phonons alone in r²SCAN, at 300 K gives Nb6MoRu (I4/mmm) an electron mean free path λ at 300 K (r2SCAN, with any SOC correction) of 10.8 nm and an intrinsic (phonon-limited) resistivity ρ at 300 K of 7.77 μΩ·cm. strained cells' levels (r²SCAN, without spin-orbit coupling) predicts that La2OSe2 (P21/c) has a deformation potential constant for holes of 2.7 eV. strained cells' stresses (r²SCAN+rVV10) gives tetragonal Mg2Cd3TeS4 (#119) a longitudinal elastic stiffness given to AMSET of 78 GPa. DFT (r2SCAN) predicts that Y4Se3 (Cmmm) has a resistivity ρ at 300 K of 69 μΩ·cm. Boltzmann equation in r²SCAN+U gives rhombohedral CuGaF6 (#148) a wave-like tunneling fraction of the lattice thermal conductivity at 300 K from the Boltzmann transport equation with r2SCAN+U of 2.53 % and a r2SCAN+U BTE mode-averaged phonon linewidth normalized by frequency at 300 K of 1.65 %. DFT-PBEsol gives cubic ScTaRu2(1 1 0) surface (#225) a work function of 4.3 eV. r²SCAN+U gives PbCu6O2(SeO3)2Cl5 (C2/m) a B_0 of 33 GPa. DFT (r2SCAN) gives hcp gadolinium(10-10) surface a work function of 3.2 eV. In the lab, Gd (hcp, P63/mmc) shows a work function of 3.1 eV.